With PET-OMat-S (machine-learned potential), we obtain for neutral Cd on the Sn site (site 2 of 2) in PbCdSn$_{2}$Se$_{4}$ (lead cadmium tin selenide) [No. 10] (32-atom cell, from the pure elements) a defect formation energy of -0.19 eV.